Computed values

- Na3NbS4 (I-43m): DFT (r2SCAN) calculated Kane parameter E_p for the transition across the lowest direct bandgap 1.41 eV
- CaAuCl₃ (P2/m), gap: HSE06, wavelength: 589, thickness: 500: r²SCAN+rVV10 calculated Kane parameter E_p for the transition across the lowest direct bandgap 0.18 eV
- RbK₂As (Fm-3m): r²SCAN+rVV10 calculated Kane parameter E_p for the transition across the lowest direct bandgap 6.38 eV, calculated blueshift of the optical absorption onset from the electronic band gap 0.07 eV
- Ba3B2S6 (R-3c): r²SCAN+rVV10 calculated Kane parameter E_p for the transition across the lowest direct bandgap 0.02 eV
- Hg₃GeF₆ (C2/m): DFT (r2SCAN) calculated Kane parameter E_p for the transition across the lowest direct bandgap 4.45 eV
- BaSn₂Te₂S (Pm), gap: HSE06, wavelength: 589, thickness: 500: DFT (r2SCAN) calculated Kane parameter E_p for the transition across the lowest direct bandgap 0.37 eV
- In₂ZrBr₆ (R-3): r²SCAN+rVV10 calculated Kane parameter E_p for the transition across the lowest direct bandgap 0.32 eV
- ThTiBr₈ (I-4): r²SCAN+rVV10 calculated Kane parameter E_p for the transition across the lowest direct bandgap 0.01 eV
- HfSnS₃ (Pnma), gap: G0W0, wavelength: 589, thickness: 500: DFT (r2SCAN) calculated Kane parameter E_p for the transition across the lowest direct bandgap 0.06 eV
- BaCdSbH (P-3m1): DFT (r2SCAN) calculated Kane parameter E_p for the transition across the lowest direct bandgap 10.47 eV, calculated blueshift of the optical absorption onset from the electronic band gap 0.07 eV
- KCuTiTe₃ (C222₁): DFT (r2SCAN) calculated Kane parameter E_p for the transition across the lowest direct bandgap 0.32 eV
- SbB₃O₆ (C2): DFT (r2SCAN) calculated Kane parameter E_p for the transition across the lowest direct bandgap 1.63 eV
- KCuO (I4/mmm): DFT (r2SCAN) calculated Kane parameter E_p for the transition across the lowest direct bandgap 0.00 eV
- KBeAs (P6₃/mmc): DFT (r2SCAN) calculated Kane parameter E_p for the transition across the lowest direct bandgap 1.11 eV
- LiSr₃NbN₄ (Pnna): DFT (r2SCAN) calculated Kane parameter E_p for the transition across the lowest direct bandgap 0.04 eV
- Hg₂Sb₄O₅Br₄ (P2₁/c): DFT (r2SCAN) calculated Kane parameter E_p for the transition across the lowest direct bandgap 0.06 eV
- K3Sb4O10(BO3) (P-1): DFT (r2SCAN) calculated Kane parameter E_p for the transition across the lowest direct bandgap 0.03 eV
- InAlO₃ (P6₃/mmc): r²SCAN+rVV10 calculated Kane parameter E_p for the transition across the lowest direct bandgap 3.08 eV
- K₃PdC₂F (P4/mmm): r²SCAN+rVV10 calculated Kane parameter E_p for the transition across the lowest direct bandgap 0.00 eV
- RbAuBr₂Cl (C2/m): r²SCAN+rVV10 calculated Kane parameter E_p for the transition across the lowest direct bandgap 3.20 eV
- Na₄SrP₂ (R-3m): r²SCAN+rVV10 calculated Kane parameter E_p for the transition across the lowest direct bandgap 3.36 eV, calculated blueshift of the optical absorption onset from the electronic band gap 0.08 eV
- arsenic(V) chloride (AsCl₅) (Pmmn): DFT (r2SCAN) calculated Kane parameter E_p for the transition across the lowest direct bandgap 0.00 eV
- InSCl (R3m): r²SCAN+rVV10 calculated Kane parameter E_p for the transition across the lowest direct bandgap 4.26 eV, calculated blueshift of the optical absorption onset from the electronic band gap 0.15 eV
- RbSnBr3 (R3c): r²SCAN+rVV10 calculated Kane parameter E_p for the transition across the lowest direct bandgap 4.31 eV
- RbNbS₃ (P6₃mc): r²SCAN+rVV10 calculated Kane parameter E_p for the transition across the lowest direct bandgap 0.00 eV
- ZnP₃S₃ (P-1): r²SCAN+rVV10 calculated Kane parameter E_p for the transition across the lowest direct bandgap 2.75 eV
- HfTi₂Se₃S₃ (R3): r²SCAN+D4 calculated Kane parameter E_p for the transition across the lowest direct bandgap 1.73 eV
- Mg₂Ga₂Se₅ (P-3m1): r²SCAN+rVV10 calculated Kane parameter E_p for the transition across the lowest direct bandgap 0.82 eV, calculated blueshift of the optical absorption onset from the electronic band gap 0.82 eV
- Cu3PSe4 (Pmn21): r²SCAN+rVV10 calculated Kane parameter E_p for the transition across the lowest direct bandgap 1.36 eV
- Al2WO6 (P-31m): r²SCAN+rVV10 calculated Kane parameter E_p for the transition across the lowest direct bandgap 0.73 eV
- CaSeBr (P2₁/c): DFT (r2SCAN) calculated Kane parameter E_p for the transition across the lowest direct bandgap 7.07 eV
- cubic potassium hexabromostannate(IV): DFT (r2SCAN) calculated Kane parameter E_p for the transition across the lowest direct bandgap 0.00 eV